a free-standing (110) film of 5 cation layers cut from zinc blende (F-43m) ZnO, indexed on a 4.5 × 4.5 × 4.5 Å cell, bare by r2SCAN+rVV10 (remark: not checked against measurements) -> mean bond length of O bound to 3 cations (at the surface) 1.89 Å, mean Bader charge of O bound to 3 cations (at the surface) -1.21 e
gaseous Te(tBu)2, name: bis(tert-butyl)tellurium by PBE0-D3(BJ)//ωB97X-D3(BJ) (remark: not checked against measurements) -> vertical ionization energy 7.24 eV, adiabatic ionization energy 7.16 eV, adiabatic electron affinity (the anion is in loosely held pieces) 0.17 eV, anion vertical detachment energy (the anion is in loosely held pieces) 1.85 eV
oxygen vacancy in amorphous indium–gallium–zinc oxide (In:Ga:Zn atomic ratio 1:2:1), mean of the samples by HSE06 (relaxed in HSE06) + transition-state theory with r2SCAN prefactors (remark: a learned potential made the glass; not checked against measurements) -> log10 of the defect's diffusivity in cm²/s (charge +2, at 100 °C) -22.1, log10 of the defect's diffusivity in cm²/s (charge +2, at 200 °C) -17.7, log10 of the defect's diffusivity in cm²/s (charge +2, at 300 °C) -14.9, log10 of the defect's diffusivity in cm²/s (charge +2, at 400 °C) -12.9
gas-phase dissociation MgCp(NCO) → Mg(NCO) + Cp by r2SCAN-D4//ωB97X-D3(BJ) (remark: not checked against measurements) -> bond dissociation energy at 0 K 3.45 eV